Calculated properties

compound, case, functional, remark, result
Ga1 P1, "N_P-H_i associate, net charge -1 e", r2SCAN, -, 2-atom average of the Ga net atomic charge (Bader) at 1.5 Å from the defect center 1.04 e; 2-atom average of the Ga net atomic charge (Bader) at 2.9 Å from the defect center 0.99 e; 4-atom average of the P net atomic charge (Bader) at 3.2 Å from the defect center -0.79 e; 2-atom average of the Ga net atomic charge (Bader) at 3.6 Å from the defect center 0.81 e; 2-atom average of the P net atomic charge (Bader) at 3.8 Å from the defect center -0.80 e; Bader charge on a single P atom at 4.3 Å from the defect centre -0.80 e
amorphous InZnO_x (In/Zn = 1/2), "O atom (bonded to 4 Zn; 2.64 Å from the defect) at an O vacancy with one H 2.5 Å away (charge -1; as H on metal; the missing O was bonded to 1 In and 3 Zn; the metals nearest to the vacant site are In at 1.6 Å, Zn at 1.8 Å, Zn at 1.8 Å, Zn at 2.1 Å and In at 3.4 Å)", r2SCAN, "such values missed their lab check; a learned potential made the glass; it may ionize in a larger cell; metals trap two of the electrons, and in HSE06 such forms are almost never as stable as charge +1", nuclear quadrupole coupling constant C_Q of ¹⁷O -1.89 MHz; asymmetry parameter η of the electric field gradient tensor 0.36
rutile GeO2, "Ga_Ge-Si_Ge associate, charge +1, spin 1, about Cs symmetry, nucleus: O with 1 Si at 1.83 Å and 2 Ge at 1.92 Å, 4.86 Å from the atom with the most spin, mean of 2 alike", r²SCAN on HSE06 geometries, -, electric quadrupole interaction constant eQV_zz/h of O-17 6.37 MHz; spin-up minus spin-down electron count in the atom's Voronoi cell 0.081 electrons
p(2×2) asymmetric-dimer reconstruction of clean Si(100), "Cl atom (in Cl3Si; bonded to Si; one of 3 alike) of the adsorbed product of the step SiCl3* → SiCl2* + Cl* (earlier: Si2Cl6 dissociates at its bond to SiCl3; SiCl3 = trichlorosilyl), θ = 0.85 nm⁻²", r²SCAN ΔSCF on r²SCAN+rVV10 geometries, "its lab check passed, but had no case like this; the product may have lower forms", binding energy Eb of the chlorine 2p3/2 level with respect to the vacuum level of the surface without adsorbates (calibrated to one measured line) 204.70 eV